Computed values

HfSSe (#156), nanosheet, 5 layers / PBE+D3(BJ) / mean distance to the nearest neighbour: 2.584 Å / height between the outermost atoms: 26.76 Å / mean spacing of the layers: 5.930 Å
Mo₃W₃CoIr (#146) / DFT (PBE) / volume: 15.3 Å³ per atom